Simulation summary

| Compound | Space group | Functional | Remark | Alloy formation enthalpy from the P-31m parent compounds SnSiTe3 and SnGeTe3 [meV per atom] |
|---|---|---|---|---|
| Sn2SiGeTe6 | P31m | PET-OMAD-S (machine-learned potential) | doubtful: it includes the strain energy of another functional's geometry | 0.095 |